When Mn substituting for Ti at the (011) twin boundary in C54 TiSi2 (0.88 solute atoms per nm², with a the shortest axis and c the longest) is calculated with PBEsol (remark: the solute's site lies off the boundary plane; the functionals differ on the solute's moment), the Mn dopant magnetic moment is 0.00 Bohr magnetons.
When the reaction O(g) → O(surface) on diamond(100)(2×1) + 1.0 O/nm², adsorbed on the bare symmetric-dimer surface (1.01 nm² cell) is calculated with rev-vdW-DF2//r2SCAN+rVV10 (remark: r2SCAN+rVV10 missed its lab check on metals; r2SCAN+rVV10's magnetism here may be an artefact), the coverage-averaged reaction energy, 0 → this coverage is -5.28 eV.
We ran rev-vdW-DF2//r2SCAN+rVV10 on TaCl5 adsorbed on a full inhibitor layer of aniline (bound by aniline → C6H6N* + ½ H2; 2.6 per nm²), less one molecule per cell, on clean (110) surface of molybdenum (1.54 nm² cell) (remark: not checked against measurements) and found that its adsorption energy of the intact molecule, negative when bound is -3.46 eV.
When wurtzite GaN co-doped with Ca (8.33% of cation sites) and Ti (8.33% of cation sites) (stress-free, one quasi-random Ga40Ca4Ti4N48 cell, uniform polarization reversal through the layered hexagonal structure) is calculated with HSE06 on r2SCAN+rVV10 geometries, the calculated energy gap (at the transition state) is 2.63 eV.
When Tc on Si's site in α-quartz SiO2 (P3221) (in its lowest form at each charge) is calculated with HSE06 (remark: the spin is unsure; not checked against measurements), the trap level E_t − E_v (+/0) is 3.38 eV, the pressure coefficient of the (+1/0) transition level relative to the valence band maximum is 53 meV/GPa and the pressure coefficient of the depth of the (+1/0) charge transition level below the conduction band edge is 52 meV/GPa.
When tetrakis(dimethylamido)hafnium adsorbed on a full inhibitor layer of butanethiol (bound by BuSH + OH* → C4H9S* + H2O; 3.0 per nm²), less one molecule per cell, on hydroxylated monoclinic ZrO2(-111), with 4.5 bridging OH per nm² (1.33 nm² cell) is calculated with HSE06-D3(BJ)//r2SCAN+rVV10 (remark: not checked against measurements), the adsorption energy of the intact molecule, negative when bound is -1.62 eV.
When Ru on the Mo site at the (112)[1-10] symmetric tilt grain boundary in C11b MoSi2 (most stable site, one solute atom per 0.82 nm²) is calculated with r²SCAN, the closest Ru-Si separation at the solute atom is 2.43 Å, the closest Ru-Mo separation at the solute atom is 3.08 Å, the Q_Bader(Ru solute) is -0.74 e and the Voronoi volume of the Ru solute is 14.4 Å3.
We ran ωB97M-V/SMD//B3LYP-D4 on the aqueous cleavage of the Si-C bond of Si(CH2SiH3)(OH)2-CH2SiH3 (a cluster model of SiC or SiCO) by water (helped by H2PO4⁻) (3 further explicit waters, etchant at 1 mol/L, dissociative path) (remark: this method missed its lab check; no saddle was found, so a constrained structure stands in for it) and found that its electronic energy of the second transition state relative to the separated reactants (Si-O forms and 3 H transfers) is 68.8 kJ/mol.
We ran ωB97M-V//ωB97X-D3(BJ) on dissociative electron ionisation of an isolated MoHF5 molecule giving neutral MoHF4, F⁺ and 2 outgoing electrons (remark: not checked against measurements) and found that its 0 K thermochemical threshold energy is 20.70 eV.
We ran PBEsol (partly with r2SCAN force constants) + T-matrix and Boltzmann transport on V_P in zinc-blende aluminium phosphide (F-43m) (charge +3, no free-carrier scattering, 1e20 defects/cm³) (remark: the same calculation in r2SCAN missed its lab check on dopants that give free carriers; the defect's scattering is probably a little low; a lower structure may have been missed; this charge state may not be the stable one) and found that its κ_ph at T = 200 K is 42.8 W/m·K, its κ_ph at T = 400 K is 25.4 W/m·K and its κ_ph at T = 600 K is 18.7 W/m·K.
When S_{O} in monoclinic hafnium dioxide (P21/c) (charge +1, spin 1/2, on the O site with 3 Hf at a mean 2.08 Å, about C1 symmetry, nucleus: O with 4 Hf at 2.16 to 2.28 Å, 2.82 Å from the atom with the most spin) is calculated with HSE06 (remark: this charge is never the stable one), the ¹⁷O principal hyperfine coupling constant (smallest in magnitude) is -10.5 MHz, the intermediate-magnitude principal value of the ¹⁷O hyperfine tensor is -10.5 MHz, the largest-magnitude principal value of the ¹⁷O hyperfine tensor is -34.0 MHz and the core correction A_1c to the ¹⁷O Fermi-contact hyperfine coupling is 6.37 MHz.
We ran rev-vdW-DF2 on ZnEt2 adsorbed on W(110), with half a layer of O in threefold hollows (2×1) (coverage 0.88 per nm², reacted: split into ZnC2H5 (on W) and C2H5 (on W), 1 Zn-C bond opened) (remark: not checked against measurements; other products may be lower) and found that its adsorption energy with surface reaction, referenced to the gas-phase molecule (exothermic negative) is -1.82 eV.
We ran HSE06 on r2SCAN geometries on a Zn atom (bonded to 6 O; 3.73 Å from the defect) at interstitial H (charge -1; as a hydroxyl; nearest metals Zn at 2.3 Å, Ga at 2.3 Å, In at 2.6 Å, Ga at 2.7 Å and Ga at 3.2 Å) in amorphous InGaZnO4 (remark: such values missed their lab check; a learned potential made the glass; it may ionize in a larger cell; metals trap two of the electrons, and in HSE06 such forms are almost never as stable as charge +1; includes a lasting rearrangement of the glass) and found that its QCC C_Q for Zn-67 is -21.0 MHz.
When the reaction Cl* + H* → HCl(g) (recombinative desorption) at an adatom and the nearest rest atom (Ge-Cl and Ge-H) on Si(111)-2×2 adatom surface, otherwise clean (1.54 nm² cell) is calculated with rev-vdW-DF2//r2SCAN+rVV10 (remark: r2SCAN+rVV10 missed its lab check on barriers), the activation barrier is 1.69 eV and the reverse reaction barrier relative to the adsorbed product state is 0.05 eV.
We ran RPBE on He migration by the interstitial mechanism in rock-salt TiC (Fm-3m) (path: the lowest for long-range travel) (remark: not checked against measurements) and found that its lowest principal value of the migration dipole tensor, P_saddle − ⟨P_ground⟩ with the ground state averaged over its orientations (positive when it dilates the lattice) is -7.1 eV, its ΔP_2 (ΔP_1 ≤ ΔP_2 ≤ ΔP_3), principal values of the saddle-point elastic dipole minus the orientation-averaged ground-state dipole, positive = expansive is 5.8 eV and its maximum eigenvalue of the elastic dipole difference P_saddle − ⟨P_gs⟩, with ⟨ ⟩ the average over orientations (positive = expansive) is 6.8 eV.
We ran rev-vdW-DF2 on the decomposition of surface-bound CH2CC to surface-bound CHCC and hydrogen adatom on Ir(211) (remark: not checked against measurements) and found that its energy change of the surface reaction, each species adsorbed on its own is 0.33 eV.
When an In atom (neighbours O at 2.09, 2.13, 2.15, 2.23 and 2.27 Å; H at 1.98 Å; nearest metal In at 3.12 Å; 1.98 Å from the defect) at interstitial H (charge -1; as H on metal; nearest metals In at 2.0 Å, In at 2.0 Å, In at 2.5 Å, In at 3.0 Å and Zn at 3.1 Å) in In-Ga-Zn oxide (amorphous, 10:1:1 metal atomic ratio) is calculated with HSE06 on r2SCAN geometries (remark: such values missed their lab check, which had only other elements; a learned potential made the glass; usually not the lowest form at this charge), the ¹¹⁵In quadrupolar coupling constant C_Q is 202 MHz and the electric-field-gradient (EFG) asymmetry η is 0.37.
When the reaction Br* + H* → HBr(g) (recombinative desorption) at facing atoms of two dimer rows (Si-Br and Si-H) on otherwise uncovered silicon (001) surface with 2×1 periodicity (2.36 nm² cell) is calculated with r2SCAN+rVV10 (remark: a state with two lone dangling bonds may have a lower, spin-polarized form), the zero-point vibrational energy (ZPVE) correction to the reaction energy for forming the separated products is -0.09 eV.
When Cu3Al (Pmmn) (axes a < c < b) is calculated with r2SCAN + Boltzmann transport with electron-phonon scattering (remark: this method missed its lab check on Hall coefficients for a constant mean free path), the normal Hall coefficient at 295 K (low field along a, negative for n-type conduction) is 1.77 ×10⁻¹⁰ m³/C, the ordinary low-field Hall coefficient R_H for B ∥ b at 295 K (negative for electrons) is -0.046 ×10⁻¹⁰ m³/C, the normal Hall coefficient at 295 K in a weak magnetic field parallel to c (negative for n-type conduction) is 0.202 ×10⁻¹⁰ m³/C, the directionally averaged low-field Hall coefficient R_0 at T = 295 K is 0.643 ×10⁻¹⁰ m³/C and the phonon-limited μ_H at 295 K (from directional averages) is 14 cm2/V·s.
When interstitial H at the Σ11 (113)[1-10] symmetric tilt grain boundary in L12 Al3Sc (0.9 solute atoms per nm²) is calculated with PBEsol + Landauer transport (remark: the same calculation in r2SCAN missed its lab check on pure metals' clean boundaries; may not be converged), the ΔRA relative to the clean boundary is -0.22 fΩ m², the ASR (area-specific resistance) is 1.49 fΩ m², the mean reflection coefficient for electrons is 46.2 % and the Landauer–Büttiker conductance per unit area is 0.3094 ×10¹⁵ S/m².
We ran r2SCAN+rVV10 on wurtzite GaN with 4.17% B on the cation sublattice (stress-free, one quasi-random Ga46B2N48 cell, lowest unconstrained path found for polarization reversal in 48 formula units) and found that its saddle-point volume per cation site is 22.62 Å3, its transition-state c/a ratio is 1.650 and its calculated energy gap (at the transition state) is 2.32 eV.
We ran DLPNO-CCSD(T)/CBS//B3LYP-D4 plus ωB97M-V/SMD solvation on the aqueous reaction HF + Y(OH)2(OSi(OH)3)(H2O) → Si(OH)4 + YF(OH)2(H2O) (undissociated molecules at 1 mol/L in pure water, no explicit solvent) (remark: checked against only a few measurements; the continuum hydrates HF too weakly) and found that its change in Gibbs energy on reaction at 25 °C is -43.1 kJ/mol.
When CH3OH adsorbed on Cl-precovered Rh(111) with 7.0 Cl atoms per nm² (1.01 nm² cell) is calculated with rev-vdW-DF2 (remark: this method missed its lab check on clean surfaces), the binding energy to the surface (negative if bound) is -0.48 eV and the coverage-induced change in adsorption energy from the clean surface (positive if weaker) is 0.18 eV.
We ran ωB97M-V//PBE0-D3(BJ) on gaseous [Cu(OH)]2 and found that its multiplicity (2S + 1) of the ground state is 1.
When NMe3 adsorbed on bare α-Al2O3(0001) (coverage 0.73 per nm², intact) is calculated with r2SCAN+rVV10, the q_ads (Bader, net) is 0.03 e and the adsorbate-induced shift of the vacuum level is -0.67 eV.
We ran optB88-vdW//rev-vdW-DF2 on the decomposition of adsorbed SiCl2OC(CH3)(CHC(CH3)(O)) to adsorbed SiClOC(CH3)(CHC(CH3)(O)) and adsorbed Cl on the Ru/Si-terminated (110) face of RuSi in the CsCl structure (remark: the same calculation in rev-vdW-DF2 missed its lab check; the saddle has no imaginary mode on a rigid slab) and found that its E_TS − E_IS, with the adsorbed reactant as initial state is 0.66 eV.
We ran r2SCAN+rVV10 on W_5 cluster supported on a MoSe2 monolayer (unreacted with the surface) (remark: this method missed its lab check) and found that its energy of the heaped or upright form less the flat-lying form is -2.51 eV.
When CN on Ni-terminated delta-Ni2Si(100), cell setting b < a < c (1.05 nm² cell) is calculated with optB88-vdW//rev-vdW-DF2 (remark: not checked against measurements), the integral formation energy per adsorbate at 6.7 nm⁻² coverage, vs. CH4(g), NH3(g) and H2(g) is 2.50 eV and the integral formation energy per adsorbate at 7.6 nm⁻² coverage, vs. CH4(g), NH3(g) and H2(g) is 2.54 eV.
We ran ωB97X-D3(BJ) on the reactant complex of the gas-phase ligand exchange HfI4 + SiH3N(CH3)2 → Hf(N(CH3)2)I3 + SiH3I (singlet) and found that its ΔS with respect to the free reactants at 298 K and 1 bar is -182.1 J/(mol K) and its Hirshfeld fragment charge (first reactant) is -0.13 e.
We ran ωB97X-D3(BJ) on gaseous Ag(dmae)⁻ (doublet, rearranged, anion of: (2-dimethylaminoethoxo)silver) and found that its Hirshfeld partial charge on silver is -0.31 e and its unpaired spin population on silver from Hirshfeld analysis is 0.90.
We ran PBE0-D3(BJ) on r2SCAN+rVV10 geometries on the reaction Si-Si + NH3 → Si-NH2 + H-Si of one molecule with one Si-Si bond in hydrogenated a-Si containing 10 atomic percent hydrogen (represented by H12Si108) (at one 2.36 Å bond picked as typical, with the attacked Si bonded to 4 Si, and the leaving Si to 4 Si at angles of 88°, 102° and 111° to the bond) (remark: barely checked against measurements; a learned potential made the glass; other bonds change too; some cells of the glass have a lower form; probably about 0.2 eV too low, to judge by coupled cluster on molecules; a higher saddle may lie on the way) and found that its transition state energy E_TS (referenced to the free gas and pristine glass) is 3.23 eV.
When Si3Ge (P-4m2) with Te on 2.08% of the Ge sites (2.5×10²⁰ cm⁻³) (ordered alloy, periodic array of neutral dopants, at the undoped r2SCAN lattice, no spin-orbit coupling) is calculated with r²SCAN (remark: not checked against measurements), the shift of the lowest split CBM level upon doping is -0.171 eV, the spectral weight of the lowest CBM-derived level is 80 %, the energy shift on doping of the second-lowest component of the split conduction band minimum is 0.211 eV and the spectral weight of the second-lowest sublevel of the split CBM is 14 %.